Computed values

* silicon vacancy close to the Si(001)/Si3N4 interface, d = 3.8 Å into Si from interface 1, 4 bonded Si neighbours: HSE06 (remark: one site in one model; a metastable level; the defect moves or rebonds away from this site; includes a wider rearrangement of the stack; the carrier is trapped on other atoms nearby; not converged with the cell's size; this method missed its lab check; includes rebonding) vertical trap level E_T − E_V(Si) for charge +1 → 0 0.89 eV, ionic relaxation energy in charge state 0 after a vertical transition from charge state +1 0.84 eV, vertical trap level E_T − E_V(Si) for charge 0 → +1 -0.12 eV, ionic relaxation energy in charge state +1 after a vertical transition from charge state 0 0.17 eV, ΔQ between the relaxed geometries of charge states +1 and 0 19.3 amu^½ Å
* a Si vacancy near the interface of HfO2/SiO2 on Si(110), 6.5 Å into the Si from interface 1, the upper (110) face of Si against SiO2, at a site bonded to 4 Si: HSE06 (remark: one site in one model; a nearby site is lower; a lower state of another sort isn't counted; this method missed its lab check; includes rebonding) vertical trap level E_T − E_V(Si) for charge -1 → -2 1.35 eV, ionic relaxation energy in charge state -2 after a vertical transition from charge state -1 0.40 eV, vertical trap level E_T − E_V(Si) for charge -2 → -1 0.73 eV, ionic relaxation energy in charge state -1 after a vertical transition from charge state -2 0.21 eV, ΔQ between the relaxed geometries of charge states -1 and -2 6.3 amu^½ Å